First-principles data

Task: estimate the r²SCAN result for a (100)-oriented surface of tetragonal ZnRh2Ir in I-4m2 (3.8 Å film).
Answer: mean distance to the nearest neighbour 2.529 Å, distance between the film's outermost nuclei 2.496 Å and shortest distance between two atoms 2.460 Å